Calculated properties

[DFT (PBEsol)] beta-Na3SbS4(001), 10.7 Å film: surface energy = 0.27 J/m²
[DFT (PBEsol)] CrNb2CN2(001) in Immm, no. 71, 13.8 Å film: surface energy = 2.02 J/m²
[MACE-MPA-0+D3(BJ) (machine-learned potential)] ordered Hf0.5Zr0.5O2(010) in Pmmn, no. 59, 3.6 Å film: surface energy = 1.17 J/m²
[RPBE] MoP in P-6m2, (11-20) surface, 9.7 Å film (remark: doubtful: it includes the strain energy of another functional's geometry): surface energy = 2.19 J/m²
[DFT (PBE)] TiTaAgAl3(010) in Amm2, no. 38, 4.0 Å film: surface energy = 1.72 J/m²
[DFT (PBEsol)] ScVB2 in P21/m, (010) surface, 6.1 Å film: surface energy = 2.92 J/m²
[DFT (PBEsol)] WC-type NbN in P-6m2, (11-20) surface, 14.8 Å film (remark: doubtful: it includes the strain energy of another functional's geometry): surface energy = 3.17 J/m²
[WC] vacancy-ordered double perovskite Rb2SnBr6(111) in Fm-3m, no. 225, 6.1 Å film (remark: doubtful: it includes the strain energy of another functional's geometry): surface energy = 0.10 J/m²
[MEAM (force field)] TiN(001), 6.4 Å film: surface energy = 1.79 J/m²
[optB88-vdW] TaMoN2 in P-3m1, (10-10) surface, 10.0 Å film (remark: doubtful: it includes the strain energy of another functional's geometry): surface energy = 2.32 J/m²
[SevenNet-l3i5 (machine-learned potential)] CoPtCu(11-20) in P3m1, no. 156, 6.6 Å film: surface energy = 1.77 J/m²
[DFT (PBE)] NbWSi4(100) in C2/m, no. 12, 8.0 Å film: surface energy = 2.05 J/m²